crystal, symmetry, case, experiment, functional, remark, result
KNa2Sb, Fm-3m, -, a = 7.727 Å (X-ray diffraction), PBEsol, -, lattice constant a 7.686 Å; ρ_calc 3.026 g cm⁻³; average nearest-neighbor distance 3.328 Å; minimum interatomic distance 3.328 Å
ordered InAs0.5Sb0.5, Cm, "Mg replacing In (Mg(In)) (site 6 of 8), substitution level 1/24", -, r2SCAN, -, lattice constant a 7.730 Å; lattice parameter b 4.464 Å; lattice constant c 29.52 Å; average distance from the dopant site to its 4 nearest neighbors 2.762 Å; relative variation of the volume per atom -0.316 %
InAlO3, R3, -, -, r2SCAN, -, lattice constant a 5.087 Å; lattice constant c 14.95 Å
Y2CoAg, P4/mmm, "Ni replacing Co (Ni(Co)), substitution level 1/8", -, PBEsol, -, lattice constant a 3.363 Å; lattice constant c 7.235 Å; average distance from the dopant site to its 8 nearest neighbors 2.887 Å; relative variation of the volume per atom 0.001 %
SnGe2Se6, C2/c, -, -, HSE06, -, lattice constant a 13.61 Å; lattice parameter b 13.74 Å; lattice constant c 6.325 Å; ρ_calc 4.586 g cm⁻³; average nearest-neighbor distance 2.379 Å; β (conventional cell) 115.4 degrees
YTiAu6, Pmm2, -, -, r2SCAN, -, lattice constant a 4.817 Å; lattice parameter b 6.150 Å; lattice constant c 4.953 Å
rutile VO2, P42/mnm, "Pb substituting for V, 1 in 8", -, r2SCAN, -, lattice constant a 4.557 Å; lattice constant c 2.960 Å; average distance from the dopant site to its 6 nearest neighbors 2.152 Å; relative variation of the volume per atom 5.389 %
LaAuOS, Cmme, "N replacing O (N(O)), substitution level 1/8", -, r2SCAN, -, lattice constant a 5.916 Å; lattice parameter b 5.813 Å; lattice constant c 9.174 Å; average distance from the dopant site to its 4 nearest neighbors 2.348 Å; relative variation of the volume per atom 0.922 %
SnTe5, -, "film with its surfaces parallel to the (100) planes, ≈11-Å-thick layer", -, PBEsol, -, lattice constant a 4.292 Å; lattice parameter b 7.944 Å; average nearest-neighbor distance 2.995 Å; thickness between the outermost atoms 8.707 Å
AlB3As4, R3m, "Te replacing As (Te(As)) (site 4 of 4), substitution level 1/16", -, r2SCAN, -, lattice constant a 3.546 Å; lattice constant c 35.59 Å; average distance from the dopant site to its 3 nearest neighbors 2.322 Å; relative variation of the volume per atom 1.968 %
AuIn2, Fm-3m, "Ge replacing In (Ge(In)), substitution level 1/16", -, r2SCAN, -, lattice constant a 6.556 Å; average distance from the dopant site to its 4 nearest neighbors 2.789 Å; relative variation of the volume per atom -0.817 %
CaScPt2Ga2, P-3m1, "Nb replacing Sc (Nb(Sc)), substitution level 1/6", -, r2SCAN, -, lattice constant a 4.377 Å; lattice constant c 6.944 Å; average distance from the dopant site to its 12 nearest neighbors 2.884 Å; relative variation of the volume per atom -0.432 %
MnSn2, I4/mcm, "Ta replacing Sn (Ta(Sn)), substitution level 1/16", -, r2SCAN, -, lattice constant a 6.679 Å; lattice constant c 5.627 Å; average distance from the dopant site to its 15 nearest neighbors 3.212 Å; relative variation of the volume per atom -2.412 %
chalcopyrite ZnSiAs2, I-42d, "Nb substituting for Zn, 6.25% Nb", -, r2SCAN, -, lattice constant a 5.623 Å; lattice constant c 10.93 Å; average distance from the dopant site to its 4 nearest neighbors 2.513 Å; relative variation of the volume per atom 0.643 %
CrIr2Rh, Ama2, "Pd replacing Rh (Pd(Rh)), substitution level 1/8", -, r2SCAN, -, lattice constant a 4.316 Å; lattice parameter b 9.393 Å; lattice constant c 5.413 Å; average distance from the dopant site to its 12 nearest neighbors 2.707 Å; relative variation of the volume per atom 0.418 %
In2Ga2Al3As7, Cm, -, -, r2SCAN, -, lattice constant a 7.097 Å; lattice parameter b 4.097 Å; lattice constant c 23.59 Å
CaAuBi, Cmc21, "Mg replacing Au (Mg(Au)), substitution level 1/8", -, r2SCAN, "doubtful: the cells may differ in a second way, such as a distortion that only some of them made, so their differences needn't come from the stated change", lattice constant a 4.783 Å; lattice parameter b 8.351 Å; lattice constant c 8.158 Å; relative variation of the volume per atom 3.662 %
RbTlS, P3m1, "N replacing S (N(S)), substitution level 1/9", -, r2SCAN, -, lattice constant a 4.297 Å; lattice constant c 6.326 Å; average distance from the dopant site to its 6 nearest neighbors 2.775 Å; relative variation of the volume per atom -2.677 %
Zr6N2O, Pnnm, -, -, r2SCAN, -, lattice constant a 5.200 Å; lattice parameter b 5.656 Å; lattice constant c 9.859 Å
La2NiPtO6, C2/m, "Cr replacing Ni (Cr(Ni)), substitution level 1/4", -, r2SCAN, not the ground state, lattice constant a 9.701 Å; lattice parameter b 5.519 Å; lattice constant c 5.678 Å; average distance from the dopant site to its 6 nearest neighbors 1.990 Å; relative variation of the volume per atom 0.178 %
In2S, R-3m, "Cd replacing In (Cd(In)) (3-fold site), substitution level 1/16", -, r2SCAN, -, lattice constant a 3.929 Å; lattice constant c 33.90 Å; average distance from the dopant site to its 3 nearest neighbors 2.770 Å; relative variation of the volume per atom -0.210 %
cinnabar-type HgSe, -, "Si replacing Hg (Si(Hg)), substitution level 1/12", -, r2SCAN+rVV10, -, lattice constant a 4.150 Å; lattice constant c 9.921 Å; average distance from the dopant site to its 2 nearest neighbors 2.541 Å; relative variation of the volume per atom -2.711 %
ordered Si0.5Ge0.5, Cm, "Al replacing Si (Al(Si)) (next to 3 Ge and 1 Si), substitution level 1/18", -, r2SCAN, -, lattice constant a 13.02 Å; lattice parameter b 3.925 Å; lattice constant c 5.577 Å; average distance from the dopant site to its 4 nearest neighbors 2.438 Å; relative variation of the volume per atom 0.670 %
CaFePN, P4/nmm, -, -, PBEsol, -, lattice constant a 3.633 Å; lattice constant c 7.963 Å; ρ_calc 4.453 g cm⁻³; average nearest-neighbor distance 1.952 Å; minimum interatomic distance 1.648 Å
Ag2MnGeTe4, I-42m, -, -, PBEsol, -, lattice constant a 6.149 Å; lattice constant c 12.61 Å
V4AuC3, P63/mmc, "Ga substituting for Au, 25% Ga", -, r2SCAN, -, lattice constant a 2.918 Å; lattice constant c 22.91 Å; average distance from the dopant site to its 12 nearest neighbors 2.810 Å; relative variation of the volume per atom -0.733 %
PbSn2HgTe4, P2/m, "In replacing Sn (In(Sn)) (site 2 of 2), 12.5% In-doped", -, r2SCAN, -, lattice constant a 7.803 Å; lattice parameter b 4.441 Å; lattice constant c 7.835 Å; average distance from the dopant site to its 6 nearest neighbors 3.075 Å; relative variation of the volume per atom -0.442 %
ordered Ba0.5Ca0.5AgAs, P-3m1, "Zn replacing Ag (Zn(Ag)), 12.5% Zn-doped", -, r2SCAN, -, lattice constant a 4.529 Å; lattice constant c 8.385 Å; average distance from the dopant site to its 3 nearest neighbors 2.519 Å; relative variation of the volume per atom -0.152 %
V2Ru, P-3m1, -, -, r2SCAN, -, lattice constant a 4.210 Å; lattice constant c 5.156 Å
Pt6Ni5Al, C2/m, "Ir replacing Pt (Ir(Pt)) (next to 1 Al, 7 Ni and 4 Pt), 8.33% Ir-doped", -, r2SCAN, -, lattice constant a 13.02 Å; lattice parameter b 5.460 Å; lattice constant c 4.487 Å; average distance from the dopant site to its 12 nearest neighbors 2.641 Å; relative variation of the volume per atom -0.314 %
M-type GdTaO4, C2/c, "Al substituting for Ta, 1 in 4", -, PBEsol, -, lattice constant a 7.029 Å; lattice parameter b 10.97 Å; lattice constant c 5.055 Å; average distance from the dopant site to its 4 nearest neighbors 1.810 Å; relative variation of the volume per atom -1.152 %
YSc3Al3N7, Cm, -, -, r2SCAN, -, lattice constant a 10.26 Å; lattice parameter b 3.084 Å; lattice constant c 9.502 Å